| Crystal | Space group | System | Functional | Remark | Result |
|---|---|---|---|---|---|
| Cl-Si(100) surface (2×1, 1 Cl on each dimer atom) | - | etch step (*Ge)(*Si)(*SiCl)SiCl + Cl2(g) → (*Si)(*SiCl)SiCl2 + *GeCl (Cl2 breaking the Si-Ge back bond; Ge in place of one of the site's Si neighbours), simulation box with 1.18 nm² in-plane area | r2SCAN+rVV10 | - | vibrational zero-point correction to ΔE_ads of the unreacted molecule 0.01 eV; ZPE correction to ΔE_rxn (product relative to separated reactants) 0.03 eV |
| zircon-type ZrSiO4 | - | substitutional palladium on the zirconium site | DD-RSH-CAM | this charge state isn't settled | r_min(Pd–O), charge state q = -2 2.19 Å; Pd off-site displacement, q = -2 0.31 Å; r_min(Pd–O), charge state q = -3 2.27 Å; Pd off-site displacement, q = -3 0.00 Å |
| wurtzite GaN | P63mc | Ca on Ga's site next to F on N's site, charge +1, Cs symmetry, local vibrational mode: the only one, mainly a stretch of Ca-F, in a phonon gap | DFT-r2SCAN | - | mode kinetic energy fraction on the defect F 0.63; fraction of the mode's kinetic energy on a Ca atom 2.21 Å from the defect's F atom 0.30; angle of the mode eigenvector to the crystallographic c axis at the defect's fluorine atom 74 deg |
| clean (-111)-oriented monoclinic ZrO2 surface | - | surface O atom (bonded to Zr, and to C of the adsorbate; 0.5 Å above the adsorbate-free surface's top heavy atom) beside reacted CF2 (split into CF (on O and Zr) and F (on Zr)), adsorption density 0.75 nm⁻² | r2SCAN on r2SCAN+rVV10 geometries | other products may be lower | ground-state Bader charge of O -1.26 e; Bader charge on core-ionised O, counting the hole's positive charge -0.74 e |
| gas-phase dissociation V(O)Et3 → VEt3 + O | - | - | r2SCAN-D4//ωB97X-D3(BJ) | not checked against measurements | bond dissociation energy D_0 6.95 eV |
| the gas-phase reaction CH3CH2NH2 → C2H4 + NH3 | - | - | RPBE//PBE0-D3(BJ) | the same calculation in ωB97M-V missed its lab check on main-group barriers | ΔH‡_298 (single step) 254.5 kJ/mol |
| AlCl4 adsorbed on Al/Ru-terminated RuAl(110) | - | - | RPBE//rev-vdW-DF2 | the same calculation in rev-vdW-DF2 missed its lab check; some starts fell apart, so it may be short-lived | formation energy (reference species: Al(s), HCl(g), H2(g)) -4.63 eV |
| adsorbate-free Mo(110) | - | one impact of a neutral 50 eV Ar atom, θ_i = 0° from the normal, aim point 0.1 Å off the center of the widest top-layer gap, impact parameter b = 1.56 Å (top Mo) and 1.72 Å (top Mo), T_slab = 0 K, depth = 0 at the topmost host atom, positive downward | r2SCAN molecular dynamics | one trajectory, not a mean | instantaneous depth of the bombarding particle 27.9 fs into the trajectory -0.05 Å; instantaneous depth of the bombarding particle 34.1 fs into the trajectory 0.59 Å; instantaneous depth of the bombarding particle 38.5 fs into the trajectory 0.89 Å; instantaneous depth of the bombarding particle 66.8 fs into the trajectory 0.31 Å; instantaneous depth of the bombarding particle 123.9 fs into the trajectory -1.40 Å; instantaneous depth of the bombarding particle 158.3 fs into the trajectory -2.59 Å |
| surface step Al(CH3)3(ads) → Al(CH3)2(ads) + CH3(ads) on Al/Ni-terminated NiAl(110) with a preadsorbed PF3 coverage of 2.1 nm⁻² | - | slab area 0.94 × 10⁻¹⁴ cm² per cell | r2SCAN+rVV10//rev-vdW-DF2 | the same calculation in rev-vdW-DF2 missed its lab check on clean surfaces' barriers | activation energy from the adsorbed reactant 0.05 eV; E_TS relative to the gas-phase reactant -1.00 eV; ΔE_TS relative to the clean surface (gas-phase reference for both) 0.02 eV |
| bare Co(0001) slab | - | surface Co atom (bonded to H and 9 Co, and to Si of the adsorbate; 0.1 Å above the adsorbate-free surface's top heavy atom; one of 3 alike) beside the adsorbed product of the step SiH2* → SiH* + H* (earlier: SiH4 dissociates at its bond to H, then the fragment gives H to the face), adsorption density 1.19 nm⁻² | PBEsol ΔSCF on r2SCAN+rVV10 geometries | its lab check passed, but had no case like this; its calibration, in a metal, may not carry over; the product may have lower forms; about the mean of a spin-split line | Co 2p3/2 BE (vs. E_F, one-point calibration to experiment) 778.28 eV |
| reaction Ti(N(CH3)2)2Cl2* → Ti(N(CH3)2)Cl2* + N(CH3)2* on Si-terminated C49-TiSi2(021) (axes a < c < b) | - | - | RPBE//rev-vdW-DF2 | - | E_TS relative to the gas-phase reactant 0.73 eV |
| second intermediate in the aqueous cleavage of the Si-Si bond of SiF-Si at a corner of a ten-atom cage cut from silicon and capped with H, as on a (111) face (a cluster model of silicon) by F⁻ with NH4⁺ | - | 3 further explicit waters, etchant at 1 mol/L, its parts already together, associative path; at this point: with the bond broken and a new group on the center | ωB97M-V/SMD//B3LYP-D4 | - | IAO charge on the central Si atom 1.16 e; IAO atomic charge on the departing Si atom -0.30 e; WBI of the newly formed Si–O bond 0.36 |
| HfZrO4 | Pc | Al on Zr's site next to W on Hf's site, polar orthorhombic phase, Hf and Zr in alternate (001) planes, charge 0, spin 1/2, about C1 symmetry, nucleus: O with 1 W at 1.91 Å, 1 Hf at 2.23 Å and 1 Zr at 2.23 Å, 1.91 Å from the atom with the most spin | DFT-HSE06 | - | ¹⁷O principal hyperfine coupling constant (smallest in magnitude) 5.05 MHz; intermediate-magnitude principal value of the ¹⁷O hyperfine tensor 9.39 MHz; ¹⁷O HFC principal value A_ii (greatest in magnitude) -10.4 MHz; core contribution to the ¹⁷O Fermi contact term 1.55 MHz |
| TiSi | Pnma | cobalt diffusion via vacancies, Si-site substitution plus Si vacancy, b < c < a cell convention | RPBE on r2SCAN geometries | not checked against measurements; activation energies built on it missed their lab check | energy barrier for migration parallel to [010] 2.65 eV; upper bound on the 3D migration barrier 2.78 eV; maximum saddle-point energy of the dopant-moving jumps, with the lowest dopant–vacancy pair as zero 1.03 eV |
| reaction IrF6* → IrF5* + F* on Si-terminated IrSi(011) (axes b < a < c) precovered with 7.6 CH3 per nm² | - | slab area 1.57 × 10⁻¹⁴ cm² per cell | harmonic transition-state theory on r2SCAN+rVV10//rev-vdW-DF2 | the same calculation in rev-vdW-DF2 missed its lab check on clean surfaces' barriers; the layer rearranges into a higher form than its reference, and a lower one may exist; any barrier to entering the layer is left out; may be too fast, as any rise to the separated fragments isn't counted | common logarithm of the reaction probability per surface collision from the gas phase at 300 °C, layer blocking not included 0.0 |
| amorphous Ga2O3 | - | Ga atom (bonded to 4 O; to 5 O without the defect; 3.89 Å from the defect) at an O vacancy holding one H (charge +1; as H on metal; the missing O was bonded to 3 Ga; nearest metals Ga at 1.9 Å, Ga at 2.2 Å, Ga at 2.2 Å, Ga at 3.2 Å and Ga at 3.4 Å) | DFT-r2SCAN | not checked against measurements; a learned potential made the glass; without the cell's charged background, about 0.2 eV higher per unit of positive charge; with the core hole its sign may differ | initial-state Ga 1s core-level binding energy shift relative to the Ga average in the defect-free film 0.53 eV; initial-state chemical shift of the Ga 1s XPS binding energy from the same atom's defect-free value 0.16 eV |
| short-circuited Ru(0001)/Pca2_1-Hf0.5Zr0.5O2(111)/Ru(0001) heterostructure | - | 6 cation planes thick, ordered alloy, hcp Ru strained to fit the film, abrupt single-domain model, polarization counted from cubic fluorite, with Hf in place of all the outermost cations at its top interface, polarized toward the top interface | TASK on r2SCAN+rVV10 geometries | not checked against measurements | out-of-plane electric field in the film (negative when opposite to the polarization) 0.8 MV/cm |
| rutile (TiO2) | - | substitutional palladium on the titanium site, μ_tot(q = +2) = 2 μB, μ_tot(q = +1) = 1 μB | HISS | the same atoms are lower as another defect; depends on the cell's size; such values missed their lab check | vertical PL energy, conduction band electron captured by the defect at q = +2 2.17 eV |
| interstitial C near the interface of SiO2 on 4H-SiC(1-100) | - | 1.0 Å into the amorphous SiO2 from interface 2, bonded to 1 C + 1 O at charge +2, bonded to 1 C + 1 O + 1 Si at charge -2 | DFT-HSE06 | one site in one model; one charge is only metastable; includes a wider rearrangement of the stack; the defect moves or rebonds away from this site; not converged with the cell's size; this method missed its lab check | (0/-1) charge transition level above the VBM of 4H-SiC 3.97 eV; ε(0/-1) relative to the conduction band minimum of 4H-SiC, measured downward -0.83 eV; E(0/-1) − E_V, with E_V of amorphous SiO2 6.44 eV; separation between the amorphous SiO2 conduction-band edge and the 0/-1 trap level, E_C − E_t 1.03 eV |
| amorphous oxide of In and Ga in the atomic ratio 1:1 | - | O atom (bonded to 2 In and 1 Ga; 3.55 Å from the defect) at an O vacancy with one H 4.3 Å away (charge -1; as H on metal; the missing O was bonded to 1 In and 2 Ga; the metals nearest to the vacant site are Ga at 1.6 Å, Ga at 1.7 Å, In at 1.8 Å, Ga at 2.7 Å and Ga at 4.2 Å) | DFT-r2SCAN | such values missed their lab check; a learned potential made the glass; metals trap two of the electrons, and in HSE06 such forms are almost never as stable as charge +1 | nuclear quadrupole coupling constant C_Q of ¹⁷O 4.89 MHz; asymmetry η_Q of the quadrupole coupling tensor 0.56 |
| amorphous oxide of Ga and Zn in the atomic ratio 5:1 | - | O atom (bonded to 3 Ga; 3.73 Å from the defect) at interstitial H (charge -1; as a hydroxyl; nearest metals Zn at 2.3 Å, Ga at 2.3 Å, Ga at 2.4 Å, Ga at 2.7 Å and Ga at 3.0 Å) | DFT-r2SCAN | not checked against measurements; a learned potential made the glass; metals trap two of the electrons; includes a lasting rearrangement of the glass; without the cell's charged background, about 0.2 eV higher per unit of positive charge; with the core hole its sign may differ | initial-state O 1s core-level binding energy shift relative to the O average in the defect-free film -0.38 eV; initial-state chemical shift of the O 1s XPS binding energy from the same atom's defect-free value -0.22 eV |
| amorphous mixed oxide of indium, gallium and zinc in the atomic proportions 2:1:3 | - | O atom (bonded to 2 In and 1 Zn; 3.49 Å from the defect) at an O vacancy holding one H (charge +1; as H on metal; the missing O was bonded to 3 In; nearest metals In at 2.1 Å, In at 2.2 Å, In at 2.6 Å, Ga at 2.7 Å and Ga at 3.2 Å) | DFT-r2SCAN | such values missed their lab check; a learned potential made the glass | nuclear quadrupole coupling constant C_Q of ¹⁷O 5.24 MHz; asymmetry η_Q of the quadrupole coupling tensor 0.76 |
| LiAl | Fd-3m | rearranged defect that replaces one Al with N | r2SCAN + defect scattering theory | not checked against measurements | dilute-limit defect resistivity per at.% 236 μΩ cm per at.% |
| gas-phase reaction between MoOCl3 and BCl3 yielding the addition product Mo(BCl2O)Cl4 | - | - | ωB97X-D3(BJ) | - | B···Cl separation in the product after cleavage of this bond 4.28 Å; Mayer bond order between the formerly bonded B and Cl atoms in the product 0.00; d(Mo–Cl) of the new bond in the product 2.22 Å; Mayer bond order between the newly bonded Mo and Cl atoms in the product 1.20; d(B–O) of the new bond in the product 1.35 Å; Mayer bond order between the newly bonded B and O atoms in the product 1.28 |
| Sc-substituted perovskite BaTiO3 (1 Sc_Ti + 1 H_i per 8 f.u.) | - | energetically preferred among sampled configurations, mechanically free, P1 structure | HSE06 on r2SCAN+rVV10 geometries | not checked against measurements | theoretical band gap E_g 3.82 eV |
| gaseous ZrCl3(OiPr) | - | name: trichloro(isopropoxo)zirconium | binary-encounter-Bethe (BEB) theory on G0W0 levels//ωB97X-D3(BJ) | not checked against measurements | Maxwellian-averaged ionization rate coefficient at an electron temperature of 2 eV 3.8e-16 m³/s; Maxwellian-averaged ionization rate coefficient at an electron temperature of 3 eV 3.9e-15 m³/s; Maxwellian-averaged ionization rate coefficient at an electron temperature of 5 eV 2.9e-14 m³/s; Maxwellian-averaged ionization rate coefficient at an electron temperature of 10 eV 1.6e-13 m³/s |
| wurtzite ZnO | P63mc | Al on Zn's site next to Na on Zn's site, charge 0, C1 symmetry, local vibrational mode: the highest of 7, mainly a stretch of O-Al | HSE06 at r2SCAN's lattice | its lab check passed, but had no case like this | harmonic wavenumber ν̃ 769 1/cm |
| reaction intermediate along the gas-phase insertion pathway from RuCl2(CO)3 and SiCl2 to Ru(SiCl3)Cl(CO)3 | - | singlet state, old and new bonds both present | r2SCAN-D4//ωB97X-D3(BJ) | not checked against measurements | enthalpy relative to the separated reactants at 298 K -237.9 kJ/mol |
| TiN(100) with each replaced N exchanged for 2 O, 11.2 per nm², starting from the bare surface | - | recoil ejection of TiO from the surface, TiO incl. shared ligands, outward surface-normal recoil of 11.08 eV (one trajectory), 4 Ti-O, 2 O-Ti surface bonds, Ti 0.44 Å below the top atom, 0.71 nm² cell, 0 K | r2SCAN molecular dynamics | - | TiO kinetic energy perpendicular to the surface at 111.62 fs 0.76 eV; TiO kinetic energy perpendicular to the surface at 148.1 fs 0.52 eV; TiO kinetic energy perpendicular to the surface at 190.21 fs 0.41 eV |
| galena (PbS) | - | interstitial palladium atom | DD-RSH-CAM | a lower state may be missing; a further charge may be stable; this method missed its lab check | stable dopant charge state q (the only one) 0.00 e |
| bare Cu2O(111) | - | reaction InMe3 → InMe2* + Me* (dissociative adsorption), simulation box cross-sectional area: 1.24 nm2 | r2SCAN+rVV10 | this method missed its lab check on barriers; a lower path may exist; a more strongly bound state lies off this path; the gas binds more strongly elsewhere, from where a barrier would be higher; the reference surface relaxed to a lower form; the surface rearranged as it relaxed | ΔE‡ relative to the adsorbed reactants 0.40 eV |
| solid Cr(C6H7N)(CO)3 (C6H7N has SMILES Nc1ccccc1) | - | P-1 molecular crystal with 2 formula units in the primitive unit cell | rev-vdW-DF2 | this method missed its lab check on differences between like compounds; this functional's sublimation energies depend on the pseudopotentials | static sublimation energy without vibrational contributions 124.4 kJ/mol; Δ_subH at 298 K 118.2 kJ/mol; static sublimation energy without molecular relaxation 133.5 kJ/mol; single-molecule energy change on optimisation in vacuo from the solid-state geometry -9.0 kJ/mol |